Simulation summary

| formula | system | method | min. nonbonded d(S···O), S in adsorbate, O in surface [angstrom] | largest S-H bond length change upon adsorption [angstrom] |
|---|---|---|---|---|
| H<sub>2</sub>S on fully dehydroxylated α-quartz SiO<sub>2</sub>(0001), closed by siloxane bridges | molecular adsorption, coverage 0.70 nm⁻² | r²SCAN+rVV10 | 3.20 | 0.001 |